{"compound": "(11-21)[1-100] symmetric tilt boundary in hexagonal close-packed Ru", "system": "loading along the GB normal at 0 K, no Poisson relaxation, 40-site bicrystal cell, narrowest dimension 4.7 Å, GB separation 13 Å, cutoff 450 eV, strain from clean bicrystal length L_0, σ > 0 in tension", "method": "DFT (PBEsol)", "normal stress under 0% tensile strain [GPa]": 0.1, "normal stress under 3% tensile strain [GPa]": 15.5, "normal stress under 6% tensile strain [GPa]": 26.9, "normal stress under 9% tensile strain [GPa]": 34.6, "normal stress under 12% tensile strain [GPa]": 38.1, "normal stress under 12.75% tensile strain [GPa]": 38.0}
{"compound": "pristine Cu(110)", "system": "ordered monolayer of the thiol C4H10S (R-SH → RS* + ½ H2, R = butyl), 4.46 × 10¹⁴ molecules/cm², 2 per cell", "method": "BEEF-vdW on rev-vdW-DF2 geometries", "remark": "not checked against measurements; without the metal adatoms that real thiolates bind; a thicker slab binds a little more weakly", "energy of reaction per attached molecule starting from the unfunctionalised substrate and the gas (negative if downhill) [eV]": -1.37}
{"compound": "P42/nmc-phase HfO2(100) slab between two Ta-terminated TaN(111) contacts held at the same potential", "system": "8 cation planes, film clamped to the polar phase's lattice, pseudocubic indices, fourfold axis in-plane along the polar phase's long axis, rock-salt TaN strained to the film, abrupt single-domain model", "method": "LDA on r2SCAN+rVV10 geometries", "remark": "the same calculation in HSE06 missed its lab check; an electrode reconstructed", "electron barrier height averaged over both interfaces [eV]": 0.63, "two-interface average hole barrier Φ_h [eV]": 3.87}
{"compound": "InGaZnO4", "space_group": "P2/m", "system": "N on O's site next to Zn on Ga's site, with its cations ordered, on the O site with 2 Ga + 2 Zn neighbours at a mean 2.03 Å, net spin 1 μB at charge -1 and 0 μB at charge -2", "method": "DD-r2SCAN", "remark": "the pair isn't bound at some charges; such values missed their lab check", "spectral width of the emission at T = 0 K (h⁺ capture, initial q = -2) [eV]": 0.42}
{"compound": "hydroxylated MgO(111), with 13.1 bridging OH per nm²", "system": "band of the O-H stretch of weakly hydrogen-bonded OH bonded to Hf and three Mg (the higher in wavenumber of 2 such; one mode per cell) at the reacting site after the step O-H* + Hf(NMe2)4 → O-Hf(NMe2)3* + HNMe2, 0.9 nm² cell", "method": "rev-vdW-DF2", "remark": "not checked against measurements; the product may have lower forms", "surface-normal component of the infrared intensity per cell [km/mol]": 4.2}
{"compound": "substrate-free Hf0.5Zr0.5O2 film 6 cation layers thick, cut parallel to the (001) plane of the monoclinic P21/c crystal", "system": "Hf and Zr in alternate planes, 2×1 cell, bare, doped with 2 Gd for Hf and 1 O vacancy per 53 Å² cell, dopants in the second cation layer at the face with the lower vacuum level before doping", "method": "LDA on r2SCAN+rVV10 geometries", "remark": "not checked against measurements; includes a lasting rearrangement of the host", "energy of solution of bixbyite Gd2O3 with formation of monoclinic HfO2 [eV per Gd]": 0.427, "Δ(ΔE_vac) on doping (higher minus lower vacuum-level face of the undoped film) [eV]": 0.52}
{"compound": "reaction SiH4* → SiH3* + H* on Si-terminated PtSi(011) (axes b < a < c) precovered with 3.8 CH3 per nm²", "system": "1.58 nm² surface supercell", "method": "optB88-vdW//rev-vdW-DF2", "remark": "the same calculation in rev-vdW-DF2 missed its lab check on clean surfaces' barriers; it binds differently on the clean surface", "transition-state destabilization relative to the clean surface, both energies referenced to the gas (positive = less stable) [eV]": 0.15}
{"compound": "acetic acid adsorbed on GaN(10-10), with one NH2 on each top Ga and one H on each top N", "system": "coverage 1.01 per nm², reacted: split into C2H3O2 (unbound) and H (on N), 1 O-H bond opened", "method": "rev-vdW-DF2//r2SCAN+rVV10", "remark": "not checked against measurements; other products may be lower", "reactive chemisorption energy, gas-phase reference (negative = exothermic) [eV]": -1.15}